{"compound": "Au deposited at 260 K and 0.003 ML/s on Pd(100) under −2% strain", "method": "VASP (PBE)", "diffusion barrier on the terrace [eV]": 0.552, "activation barrier for downward interlayer transport [eV]": 0.488, "log10 of the island density in cm⁻²": 12.73, "uncovered seed fraction at 1 ML [%]": 6.76, "atoms exchanged into the seed [%]": 0.0}
{"compound": "BiCuTe2", "space_group": "P3m1", "method": "r2SCAN+rVV10", "calculated bandgap energy [eV]": 0.73}
{"compound": "Ga3InP4 on GaAs at −0.25% strain, cation first", "method": "HSE06 with PBE spin-orbit shift and PBE potential alignment", "remark": "positive if it keeps its carrier in the second material", "valence-band discontinuity ΔE_V [eV]": 0.340, "CB offset [eV]": 0.234}
{"compound": "InP (dopant: Ca, dopant density: 1.2×10¹⁵/cm³, applied strain: +0.52%)", "method": "VASP (r2SCAN)", "binding energy [meV]": 29.6, "⟨r²⟩^(1/2) [nm]": 3.32, "dopant freeze-out temperature [K]": 61.0}
{"compound": "crystal of ZnTe grown at anion share 0.9 and a temperature of 420 °C, with copper doping of 10^16.7 per cm³", "method": "Our DFT code (r2SCAN)", "remark": "an upper limit", "compensating charge density (log10 of the value in cm⁻³)": 12}
{"compound": "Ca3Al2Si3O12", "space_group": "Ia-3d, no. 230", "method": "r2SCAN+U, scaled to measurement", "Mn²⁺ emission energy (r2SCAN+U) [eV]": 2.10}
{"compound": "AgCuAl2Te4", "space_group": "P-4m2", "method": "HSE06+D3", "calculated smallest direct gap [eV]": 1.72, "ρ_calc [g cm⁻³]": 5.51, "energy relative to competing phases [meV atom⁻¹]": 21}
{"compound": "sodium lithium telluride NaLiTe", "space_group": "Pnma, no. 62", "method": "r2SCAN with spin-orbit coupling", "VB-edge spin splitting Δ_v from r2SCAN [meV]": 0.000, "Rashba parameter at the VBM (r2SCAN) [eV Å]": 0.00, "spin splitting at the bottom of the conduction band with the r2SCAN meta-GGA [meV]": 0.000, "CBM Rashba splitting parameter calculated with r²SCAN [eV Å]": 0.00, "valence-band-edge valley splitting calculated with r²SCAN [meV]": 0.000}
{"compound": "CaPtAl4Si2", "space_group": "P-3m1", "system": "(10-10) surface", "method": "DFT (r2SCAN)", "remark": "perhaps lowered by a distortion", "γ_surf [J m-2]": 1.09}
{"compound": "20 µm, 4×10¹⁵ cm⁻³ doped 2H-AlGaN2 drift layer", "method": "Quantum ESPRESSO (PBE)", "breakdown voltage V_B [V]": 3940, "log10 of the tunneling current density at breakdown [A/cm²]": -5.96, "field at which an electron creates 10⁴ electron–hole pairs per centimetre travelled [MV/cm]": 4.31, "impact ionisation threshold for holes [eV]": 3.90}
{"compound": "erbium copper germanide Er3Cu4Ge4", "space_group": "Immm, no. 71", "system": "(121) slab", "method": "DFT (r2SCAN)", "remark": "on (121), nearest to Cu", "r2SCAN activation energy for H2 dissociation from the gas phase [eV]": 0.23, "dissociation barrier of adsorbed H2 (r2SCAN) [eV]": 0.46, "r2SCAN transition-state energy for H2 dissociation [eV]": 0.23, "r2SCAN dissociative adsorption energy of H2 (adjacent fragments) [eV]": -0.21}
{"compound": "thallium gallium sulfide Tl3GaS3", "space_group": "C2/c, no. 15", "method": "hybrid DFT (HSE06)", "calculated smallest direct gap [eV]": 1.98}
{"compound": "BaIrSi3", "space_group": "I4mm", "system": "(103) surface", "method": "DFT (PBE)", "γ_surf [J m-2]": 0.93}
{"compound": "MgIn2Te2O10(110) surface", "space_group": "P4_2/mnm, no. 136", "method": "HSE06, with the vacuum from r2SCAN+rVV10", "IP_HSE06 [eV]": 9.48, "EA (HSE06, most stable surface) [eV]": 6.53}
{"compound": "Pb2TeS", "space_group": "R-3m, no. 166", "method": "r2SCAN+rVV10", "volume per atom [Å3/atom]": 30.0}
{"compound": "HfVCrGa4 intermetallic", "space_group": "P4/nmm, no. 129", "method": "DFT (r2SCAN)", "volume per atom [Å3/atom]": 15.4}
{"compound": "actinium nickel germanide AcNiGe2", "space_group": "Pmmn, no. 59", "system": "(103) slab, no spin", "method": "DFT (r2SCAN)", "γ_surf [J m-2]": 0.99}
{"compound": "BaBi3", "space_group": "Pm-3m", "system": "(100) surface", "method": "r2SCAN+rVV10", "γ_surf [J m-2]": 0.57}
{"compound": "ZnSiCl", "space_group": "P-3m1", "method": "hybrid DFT (HSE06)", "calculated smallest direct gap [eV]": 1.52}
{"compound": "actinium silver oxide AcAgO2", "space_group": "R-3m, no. 166", "method": "DFT (r2SCAN)", "volume per atom [Å3/atom]": 21.2}
{"compound": "B3 BeS", "method": "r2SCAN+rVV10", "volume per atom [Å3/atom]": 14.3}
{"compound": "monoclinic GaAlO3", "space_group": "C2/m, no. 12", "method": "DD-RSH-CAM with spin-orbit coupling", "offset of the lowest direct gap above the band gap calculated with DD-RSH-CAM [eV]": 0.06}
{"compound": "HfO2: monoclinic HfO2 with 2 C and 2 F added, and 2 O removed, structure be8ce1", "method": "DFT (r2SCAN)", "relative energy (starting structure = 0) [eV]": -1.21}
{"compound": "ruthenium iridium phosphide Ru3Ir5P4", "space_group": "P-43m, no. 215", "method": "DFT (r2SCAN)", "majority-minus-minority spin polarisation of the current [%]": 0.0}